Compound	Symmetry	Functional	Calculated band gap [eV]
Ru<sub>5</sub>Be<sub>3</sub>	I4/mcm, No. 140	LDA	0.00
CsBaF<sub>3</sub>	Cmcm, No. 63	GW (G0W0 from r2SCAN)	9.67
K<sub>4</sub>PbO<sub>4</sub>	P-42<sub>1</sub>c, No. 114	HSE06	3.18
K2NaRhCl6	P-3m1	HSEsol	3.54
CsHg2I5	P321	HSE06	2.18
F5KOU	I4mm	HSE06	4.78
BaSr<sub>2</sub>Br<sub>6</sub>	P-31m, No. 162	HSE06	5.72
LuCuP<sub>2</sub>Se<sub>6</sub>	P-31c, No. 163	HSE06	1.85